Simulation summary

With r²SCAN-D4//ωB97X-D3(BJ), we obtain for the reactant complex of the gas-phase abstraction NbF5 + H → NbF4 + HF (doublet) (remark: not checked against measurements) a relative enthalpy ΔH at 298 K (isolated reactants taken as zero) of -0.8 kJ/mol. Calculations on an O atom (bonded to 2 In and 1 Ga; 3.12 Å from the defect) at an O vacancy (charge 0; the missing O was bonded to 1 Ga and 2 Zn; nearest metals Zn at 1.4 Å, Zn at 1.6 Å, Ga at 1.6 Å, Zn at 3.5 Å and Ga at 3.6 Å) in amorphous InGaZnO4 with a low mass density of 5.24 g cm⁻³ with HSE06 on r²SCAN geometries (remark: such values missed their lab check; a learned potential made the glass) yield a ¹⁷O quadrupolar coupling constant C_Q of 5.05 MHz. With transition-state theory on PBE0-D3(BJ), we obtain for the gas-phase reaction Co(EtCp)2 + H2O → Co(EtCp)(OH) + EtCpH (remark: not checked against measurements; a ground state's spin is unsure; the products need a change of spin; the barrier from the reactants' complex may be much higher) a log10 of the effective first-order rate constant in s⁻¹ for 100 Pa of coreactant at 200 °C of -9.0, a log10 of the effective first-order rate constant in s⁻¹ for 100 Pa of coreactant at 300 °C of -7.0 and a log10 of the effective first-order rate constant in s⁻¹ for 100 Pa of coreactant at 400 °C of -5.6. With HSE06 on r²SCAN geometries, we obtain for an O atom (neighbours Ga at 1.82 Å (which has 4 O), Ga at 1.89 Å (4 O), In at 2.31 Å (4 O); 2.71 Å from the defect) at an O vacancy (charge +1; the missing O was bonded to 1 In and 2 Ga; nearest metals In at 1.2 Å, Ga at 2.6 Å, Ga at 3.1 Å, Ga at 3.3 Å and Zn at 3.4 Å) in amorphous multicomponent oxide with In, Ga and Zn cations in a mole ratio of 1:4:1 (remark: a learned potential made the glass; this form is never the stable one in HSE06) a s-orbital spin population in the atom's PAW sphere of 0.011 electrons and a p spin population ρp inside the atom's PAW sphere of 0.056 electrons. Calculations on Pt5Al3 in No. 55 with rev-vdW-DF2 yield a maximum phonon frequency without non-analytical term correction (NAC) of 356 cm-1, a phonon zero-point energy of 0.030 eV atom⁻¹ and a molar vibrational entropy at 298 K (per mole of formula units) of 290.2 J/(mol K). With PBEsol, we obtain for an Al-site vacancy (V_Al) in Al2Lu in No. 227 (remark: the same calculation in r2SCAN missed its lab check on diffusion in compounds) an effective E_f of the defect in stoichiometric material at 300 °C of 1.61 eV. With RPBE on rescaled rev-vdW-DF2 geometries, we obtain for Hf in place of one Si atom 2.6 Å below the Si-terminated MnP-type RhSi(011) surface (axes b < a < c) (remark: the same calculation in rev-vdW-DF2 missed its lab check on pure metals) a formation energy of substitutional Hf on the Si site (referenced to the elemental solids) of 0.22 eV. Calculations on the decomposition of surface-bound CHC to surface-bound C2 and hydrogen adatom on Rh(211) with optB88-vdW//rev-vdW-DF2 (remark: not checked against measurements) yield a reaction energy relative to isolated adsorbed species, without coadsorbate interactions of 0.44 eV. Calculations on the surface reaction TiCl4(ads) + AlCl2(ads) → AlCl3(ads) + TiCl3(ads) on Al-terminated Al3Ti(110) with harmonic transition-state theory on RPBE//rev-vdW-DF2 yield a log10 of the forward rate constant in s⁻¹ at 200 °C, per site at unit coverages of 7.8, a log10 of the forward rate constant in s⁻¹ at 300 °C, per site at unit coverages of 8.6, a log10 of the forward rate constant in s⁻¹ at 400 °C, per site at unit coverages of 9.2 and a log10(k_rev/s⁻¹) at 300 °C, per site at unit coverages of 9.1. Calculations on the etch step (*NH)(*O)2SiF + CH3F(g) → (*O)2SiF2···*NH(CH3) (CH3F adding across the Si-N back bond; NH in place of one of the site's O neighbours) on α-cristobalite SiO2(101) with 4.9 single silanols per nm² (1.63 nm² cell) with transition-state theory on rev-vdW-DF2//r²SCAN+rVV10 (remark: r2SCAN+rVV10 missed its lab check on barriers) yield a log10 of the gas-surface reaction rate per open site in s⁻¹ at 1 Torr and 25 °C, gas phase as the initial state of -34.6, a log10 of the gas-surface reaction rate per open site in s⁻¹ at 1 Torr and 250 °C, gas phase as the initial state of -19.1, a log10 of the gas-surface reaction rate per open site in s⁻¹ at 1 Torr and 600 °C, gas phase as the initial state of -10.6, a base-10 logarithm of the forward rate constant in s⁻¹ at 25 °C, with the adsorbed state as the initial state of -28.7, a base-10 logarithm of the forward rate constant in s⁻¹ at 250 °C, with the adsorbed state as the initial state of -11.5 and a base-10 logarithm of the forward rate constant in s⁻¹ at 600 °C, with the adsorbed state as the initial state of -2.3. With transition-state theory on optB88-vdW//r²SCAN+rVV10, we obtain for the reaction Hf(MeCp)2Me(OMe) → Hf(MeCp)2(OMe)* + Me* (Hf(MeCp)2Me(OMe) = methoxo(methyl)bis(methylcyclopentadienyl)hafnium) at a full inhibitor layer of butylphosphonic acid (bound by BuPO3H2 → PC4H10O3* + ½ H2; 5.7 per nm²) on bare Ru(0001) (1.57 nm² cell, gas at 10 Pa) (remark: not checked against measurements; a surface atom is drawn up, over an unknown barrier; from a constrained structure, not a true saddle; the final products' energy is unknown; the reference layer relaxed to a lower form; the top may be a constrained point on the way into the layer; with estimated vibrations) a log10 of the net rate per site in s⁻¹ at 150 °C, ignoring competing reactions of -76.5, a log10 of the net rate per site in s⁻¹ at 250 °C, ignoring competing reactions of -62.8 and a log10 of the net rate per site in s⁻¹ at 350 °C, ignoring competing reactions of -53.4. With r²SCAN+rVV10 on rescaled PBEsol geometries, we obtain for a (301)-oriented surface of molybdenum in No. 229 (off-cut from (100), not reconstructed) (remark: not checked against measurements) a work function Φ of 4.0 eV. Measurements on Mo (Im-3m) find a work function of 4.53 eV. With DD-r²SCAN, we obtain for Mn substituting for Hf (Mn_Hf) in m-hafnia (spin state with total moment 3 μB for defect charge 0 and 4 μB for defect charge -1) an acceptor ionization energy (-/0) of 2.22 eV and a (-/0) acceptor level below the conduction band of 4.36 eV. With r²SCAN-D4//ωB97X-D3(BJ), we obtain for the gas-phase dissociative ionization e⁻ + SnF4(OMe2) → SnF4 + Me2O⁺ + 2 e⁻ (remark: not checked against measurements) a thermochemical threshold at 0 K of 10.41 eV. Calculations on the reaction O-H* + InMe3 → O-InMe2* + CH4 (first ligand exchange) on hydroxylated anatase TiO2(001) surface with a terminal OH density of 4.7 nm⁻² (1.28 nm² simulation cell) with transition-state theory on RPBE//r²SCAN+rVV10 (remark: r2SCAN+rVV10 missed its lab check on barriers) yield a common logarithm of the barrier-crossing frequency per free site, in s⁻¹, from the gas at 1 Torr and 100 °C of -5.0, a common logarithm of the barrier-crossing frequency per free site, in s⁻¹, from the gas at 1 Torr and 200 °C of -4.0, a common logarithm of the barrier-crossing frequency per free site, in s⁻¹, from the gas at 1 Torr and 300 °C of -3.4 and a common logarithm of the barrier-crossing frequency per free site, in s⁻¹, from the gas at 1 Torr and 400 °C of -2.9. With HSE06, we obtain for Y adsorbed on free-standing single-layer 2H-MoS2 (remark: the same atoms are lower as another defect; such sites, shapes and spins missed their lab check) a nearest-neighbour Y–S distance in charge state -1 of 2.41 Å, an Y height above the top atomic layer in charge state -1 of 1.42 Å and a net atomic charge of Y from Bader analysis, charge state -1 of 1.67 e. With HSE06, we obtain for wurtzite Al0.75Sc0.25N with Hf on 2.08% of the cation sites and C on 2.08% of the anion sites (stress-free, one quasi-random Al35Sc12HfCN47 cell, single domain) (remark: not checked against measurements) an elastic constant C11 of 330 GPa, an elastic constant C12 of 150 GPa, an elastic constant C13 of 130 GPa, an elastic constant C33 of 232 GPa and an elastic constant C44 of 108 GPa. With HISS, we obtain for Re on Ga's site in wurtzite GaN in P63mc (net spin 0 μB at charge +4 and 1 μB at charge +3) (remark: an unsure charge correction) a mass-weighted displacement ΔQ between charge states +4 and +3 of 1.51 amu^½ Å and a max. atomic displacement, +4/+3 of 0.07 Å. Calculations on HfI4 adsorbed on hydroxylated monoclinic ZrO2(-111), with 4.5 bridging OH per nm² (1.33 nm² cell) with r²SCAN+rVV10 (remark: not checked against measurements; includes a rearrangement of the surface) yield a molecular adsorption energy (negative if bound) of -3.29 eV. Calculations on SrZrO3 with the defect pyrochlore structure (vanishing stress tensor) with LDA (remark: not checked against measurements; the defect-pyrochlore cell's phonons weren't tested) yield a relative energy (perovskite = 0) of 1489.3 meV per formula unit. With binary-encounter-Bethe (BEB) theory on Hartree-Fock orbitals with an ωB97M-V threshold, we obtain for gaseous pyrrole (remark: not checked against measurements) an electron energy E_max at peak ionization cross section of 74 eV. With LDA, we obtain for rutile TiO2 with 2 In for Ti and 2 F for O in 8 formula units (lowest arrangement found, stress-free, space group Amm2, the ideal rutile cell's axes a ≤ b, single domain at 0 K and fixed strain) (remark: the same calculation in r2SCAN+rVV10 missed its lab check; undoped rutile TiO2 comes out much too soft) an avg. static dielectric constant κ of 48.5, an εa(0) of 54.1, an εb(0) of 54.1 and a static k value in the c direction of 37.3. Calculations on an isolated Ir adatom on 1 ML pseudomorphic Cu/Ir(111) with RPBE (remark: not checked against measurements; the added element's arrangement is assumed) yield a minimum activation energy for surface diffusion by hopping of 0.146 eV and an activation energy for adatom exchange with a surface atom of 0.372 eV. With RPBE//PBE0-D3(BJ), we obtain for the gas-phase reaction Al(N(CH3)2)2F → AlH(N(CH3)2)F + CH3NCH2 (remark: not checked against measurements) a ΔH_rxn at 298 K of 121.4 kJ/mol. With r²SCAN+rVV10, we obtain for one NO molecule in OSG (SiCOH) with a Si-CH2-Si to Si-O-Si ratio of 1:3 (Si32C16O48H32 cell) (bottleneck in one amorphous cell, ringed by 8 Si, 2 C and 6 O atoms, centred 1.35 Å from the closest atom of the unperturbed matrix, shortest contact d(O–H) = 2.33 Å) (remark: the glass is a bond-switching model; the search can miss sites where the gas takes an electron or reacts) a site-to-site jump distance across the barrier of 5.8 Å and a largest net host-atom displacement for the hop across the barrier of 1.1 Å. Calculations on a substitutional N dopant (N_Ge) in diamond-cubic germanium (at the measured lattice, charge 0, spin 1/2, about C3v symmetry, nucleus: Ge with 4 Ge at 2.45 to 2.48 Å, 4.21 Å from the atom with the most spin, mean of 6 alike) with DD-PBE0 on HSE06 geometries (remark: probably depends on the cell's size; sensitive to the k-mesh; rough, as it's sensitive to the k-mesh; the isotropic part lacks core polarization) yield a ⁷³Ge isotropic HF parameter a of -14.1 MHz and a b(⁷³Ge) (hyperfine tensor with A∥ = a + 2b) of -0.54 MHz. Calculations on O at an interstitial site (O_i) in 4H-silicon carbide in No. 186 (4H polytype, charge -1, spin 1/2, about Cs symmetry, nucleus: C with 4 Si at 1.82 to 1.88 Å, 1.88 Å from the atom with the most spin) with HSE06 (remark: this charge is never the stable one; probably depends on the cell's size) yield a spin-up minus spin-down electron count in the atom's Voronoi cell of 0.032 electrons, a s-orbital spin population in the atom's PAW sphere of 0.004 electrons and a p contribution to the site's PAW-sphere spin magnetisation of 0.006 electrons. With transition-state theory on r²SCAN+rVV10, we obtain for the etch step CHF3(g) → CHF2 (on 2 Ru) + F (on 1 Al and 1 Ru) (CHF3 breaking its C-F bond) on bare (110) facet of RuAl (in-plane supercell area: 1.00 nm2) (remark: not checked against measurements; a lower path may exist; r2SCAN+rVV10's magnetism here may be an artefact) a log10 of the gas-surface reaction rate per open site in s⁻¹ at 1 Torr and 25 °C, gas phase as the initial state of -14.3, a log10 of the gas-surface reaction rate per open site in s⁻¹ at 1 Torr and 250 °C, gas phase as the initial state of -6.6, a log10 of the gas-surface reaction rate per open site in s⁻¹ at 1 Torr and 600 °C, gas phase as the initial state of -2.2, a base-10 logarithm of the forward rate constant in s⁻¹ at 25 °C, with the adsorbed state as the initial state of -8.1, a base-10 logarithm of the forward rate constant in s⁻¹ at 250 °C, with the adsorbed state as the initial state of 1.1 and a base-10 logarithm of the forward rate constant in s⁻¹ at 600 °C, with the adsorbed state as the initial state of 6.1. Calculations on the 11 non-hydroxyl O atoms (those within 4 Å of the defect) at interstitial H (charge -1; as a hydroxyl; nearest metals In at 2.2 Å, Zn at 2.4 Å, Zn at 2.5 Å, In at 2.5 Å and In at 2.9 Å) in amorphous multicomponent oxide with In, Ga and Zn cations in a mole ratio of 5:1:6 with r²SCAN (remark: not checked against measurements; a learned potential made the glass; metals trap two of the electrons, and in HSE06 such forms are almost never as stable as charge +1; includes a lasting rearrangement of the glass; without the cell's charged background, about 0.2 eV higher per unit of positive charge) yield an average initial-state O 1s BE shift vs. the same atoms in the defect-free cell of 0.06 eV. Calculations on a N-on-Si antisite defect (N_Si) in β-silicon nitride (charge -2, spin 1/2, about C1 symmetry, nucleus: N with 1 N at 1.43 Å and 2 Si at 1.73 to 1.78 Å, 1.43 Å from the atom with the most spin) with HSE06 yield a principal component of A(¹⁴N) with the smallest absolute value of 3.99 MHz, a ¹⁴N HFC principal value Aii (second largest in magnitude) of -6.98 MHz, a largest-magnitude principal value of the ¹⁴N hyperfine tensor of -7.53 MHz and a core-polarization correction to the ¹⁴N Fermi-contact hyperfine coupling of -2.71 MHz. With PBE0-D3(BJ), we obtain for gaseous Ti(NMe2)3(OCH2CF3) a molecular dipole moment of 2.23 D, an E_HOMO of -6.16 eV, a calculated H-L gap of 5.59 eV, a ZPVE of 767.6 kJ/mol, an absolute entropy at 298 K (standard state) of 650 J/(mol K) and a strongest IR band position (harmonic) of 2975 cm-1. Calculations on an N(Al)3 dangling-bond defect near the Al0.25Ga0.75N(0001)/Al2O3 interface (1.1 Å into the Al0.25Ga0.75N from interface 2, the N face, (000-1), of Al0.25Ga0.75N against Al2O3, total charge 0, reaction: N• + H2 → N-H + H) with LC-ωPBE (remark: one path at one site in one model; the start was held apart, and is no minimum; the H2 is bound to the site; the released atom ends up bonded, not free; not checked against measurements) yield a formation energy of the initial state from the neutral dangling bond and gas-phase H2 of 0.72 eV.